DFT results

SrZnInAl2 in Imm2, orthorhombic by DFT (r2SCAN) => theoretical density 4.737 g/cm3, mean nearest-neighbour distance 2.770 Å, cell length a 4.404 Å, length of lattice vector b 4.413 Å, lattice constant c 11.61 Å, average Al-site bond length (first coordination sphere) 2.734 Å
MoCo in P4/mmm, +1% biaxial strain in the (001) plane by PET-OMat-S (machine-learned potential) (remark: without LO-TO splitting) => top zone-centre optical mode 221 cm⁻¹
LiNbIrTl in F-43m, cubic by DFT-PBEsol => second-order elastic constant C44 83.16 GPa, Poisson's ratio (Voigt–Reuss–Hill average) 0.342, polycrystalline longitudinal elastic wave velocity v_l 4.359 km s⁻¹, polycrystalline shear wave velocity 2.137 km s⁻¹, elastic Debye temperature θ_D 283.8 K
Na2CuAs in Cmcm, orthorhombic, +1% uniaxial strain along [001] by DFT-PBEsol => E(ε) − E(0) 0.314 meV per atom, σ (uniaxial, tension positive) 0.485 GPa
Ca2PtSe in R-3m, rhombohedral by PET-MAD-S 1.6+D3(BJ) (machine-learned potential) => arithmetic mean of the Voigt and Reuss shear moduli 27.97 GPa, VRH Young's modulus 70.69 GPa, second-order elastic constant C11 84.74 GPa, second-order elastic constant C12 26.03 GPa, second-order elastic constant C13 36.83 GPa, second-order elastic constant C33 79.94 GPa
MgCd3SeTe3 in Cm, monoclinic by DFT-PBEsol => bulk modulus B 42 GPa
ScPtPdIn in F-43m, cubic by mBEEF => V/N 17.3 A^3/atom
Li2Ba2SbAs in P-6m2 by DFT-PBEsol => conduction-band effective mass 0.35 m_e
KLiHgF6 in P312 by DFT (r2SCAN) => ΔE_f -1.91 eV atom⁻¹
In3AlAs4 in R3m, +2.4% uniaxial strain along [11-20], other dimensions held by DFT (r2SCAN) => mean nearest-neighbour distance 2.580 Å, shortest In–neighbor distance in the first coordination shell 2.631 Å, longest In bond length in the first coordination shell 2.668 Å
MgSc2O4 in Fd-3m, cubic by DFT-PBEsol => ΔE_f -3.35 eV atom⁻¹
InGaPoSe2 in Cc by DFT (LDA) => conduction-band effective mass 0.12 m_e